DFT results

We ran PBEsol on the band of the symmetric C-H stretch of CH3 bonded to O (3 modes per cell) at the reacting site after the step O-H* + Si(nPr)(OMe)3 → O-Si(OMe)3* + C3H8 on amorphous SiO2 with 4.1 OH per nm² (1.5 nm² cell) (remark: not checked against measurements; one small patch, and a learned potential made the glass; the product may have lower forms) and found that its IIR per cell (E ⊥ surface) is 26 km/mol.